Calculated properties

According to PBE+D3(BJ), a Sb dopant on a Te site in Ti3Se4Te2 (space group P-3m1) (1/8 substitution) has a density of states within about 0.4 eV of the Fermi energy of 0.425 states/eV per atom.
At the DFT-PBEsol level, a Cl dopant on a P site in TiWCP (space group R3m) (1/7 substitution) shows a density of states within about 0.4 eV of the Fermi energy of 0.473 states/eV per atom.
According to DFT-PBE, a neutral Zr vacancy (site 2 of 6) in YHfZr2 (space group P3m1) (48-atom supercell) has a density of states within about 0.4 eV of the Fermi energy of 1.162 states/eV per atom.
At the WC level, a neutral Nb vacancy (site 2 of 2) in HfNb3O8 (space group R-3m) (36-atom supercell) (remark: doubtful: the average over energy may be far from the value at the Fermi level itself, and can even change the other way) shows a density of states within about 0.4 eV of the Fermi energy of 0.416 states/eV per atom.
At the DFT-PBE level, Au4PbBi (space group F-43m) shows a density of states within about 0.4 eV of the Fermi energy of 0.327 states/eV per atom.
According to DFT-r2SCAN, a neutral W vacancy (3-fold site) in Ti3W3Al2C4 (space group P-3m1) (48-atom cell) has a density of states within about 0.4 eV of the Fermi energy of 0.317 states/eV per atom.
According to DFT-r2SCAN, In3GaGeTe5 (space group C2) has a density of states within about 0.4 eV of the Fermi energy of 0.378 states/eV per atom.
At the DFT-PBEsol level, Pt substituting for Au in η-AuSn4 (space group Ccce) (16.7% Pt) shows a density of states within about 0.4 eV of the Fermi energy of 0.373 states/eV per atom.
According to DFT (LDA), Re4As6S3 (space group R3m) (remark: doubtful) has a density of states within about 0.4 eV of the Fermi energy of 0.099 states/eV per atom.
At the DFT-r2SCAN level, Mg2InB6 (space group Cmmm) shows a density of states within about 0.4 eV of the Fermi energy of 0.160 states/eV per atom.
According to DFT-PBEsol, Hf3Si2 (space group P4/mbm) has a density of states within about 0.4 eV of the Fermi energy of 0.655 states/eV per atom.
According to AM05, a neutral Ta vacancy (next to 2 Ge, 3 Si and 6 Ta) in Ta10Ge3Si3 (space group Fmm2) (32-atom supercell) has a density of states within about 0.4 eV of the Fermi energy of 0.370 states/eV per atom.